Q: What does r2SCAN meta-GGA give for Sc$_{4}$Au$_{3}$Cu in P4/mmm, #123 (-0.75% biaxial strain in the (001) plane) (remark: doubtful)?
A: The energy difference ΔE with respect to the unstrained lattice is 1.245 meV atom⁻¹.

Q: What does DFT (PBEsol) give for LiAgGe$_{2}$ in P$\bar{6}$m2, #187?
A: The lowest optical phonon frequency at Γ (imaginary shown as negative) is -26.45 cm^-1.

Q: What does mTASK give for Mg$_{2}$B$_{3}$ in C2/m, #12 (on the lattice of Mg2C3) (remark: doubtful: a control may not isolate what it is meant to, or may not be quite as described)?
A: The DOS near E$_{F}$ (about ±0.2 eV) is 0.171 states/eV per atom.

Q: What does LAK give for Pd5PbP in P4/mmm?
A: The enthalpy of formation is -0.39 eV per atom.

Q: What does r2SCAN meta-GGA give for Hf$_{3}$Ni$_{3}$Ge$_{2}$Si in P$\bar{6}$2m, #189 (+2.4% biaxial strain in the (10-10) plane)?
A: The atomic volume is 15.2 Å³ per atom.

Q: What does TPSS give for nickel(II) hexachlorostannate(IV) in R$\bar{3}$, #148 (remark: doubtful: it includes the strain energy of another functional's geometry)?
A: The enthalpy of formation is -0.75 eV per atom.

Q: What does WC give for Mg$_{2}$V$_{3}$O$_{8}$ in C2/m, #12 (+1.5% biaxial strain in the (001) plane)?
A: The net magnetic moment μ is 0.08 μB per atom.

Q: What does PET-OMat-S (machine-learned potential) give for CdHgSSe in I$\bar{4}$m2, #119?
A: The modulus of rigidity (Hill average) is 15.62 GPa, the Hill-averaged Young's modulus is 42.16 GPa, the Γ-point frequency of the computational cell's topmost phonon branch is 252.3 cm^-1, the E − E(Pmm2 ordering) is -0.791 meV atom⁻¹, the Poisson's ratio ν$_{H}$ in the Hill approximation is 0.349 and the polycrystalline longitudinal elastic wave velocity v$_{l}$ is 3.298 km/s.

Q: What does PBEsol+D3(BJ) give for Cd2SnSe3S in Cm?
A: The calculated bandgap energy is 1.23 eV.

Q: What does HSE06 hybrid DFT give for TaNbV$_{2}$C$_{3}$ in R3m, #160?
A: The atomic volume is 10.9 Å³ per atom.

Q: What does DFT (PBEsol) give for Ni$_{5}$In in Cmmm, #65 (spins ferromagnetic)?
A: The DOS near E$_{F}$ (about ±0.4 eV) is 1.414 states/eV per atom, the spin polarisation near the Fermi level is -27.57 % and the largest atomic spin magnetic moment is 0.298 Bohr magnetons.

Q: What does r2SCAN meta-GGA give for TaRh in R$\bar{3}$m, #166?
A: The calculated bandgap energy is 0.00 eV.
When TaRh (phase not stated) is measured, the band gap is 0 eV (a metal, no gap).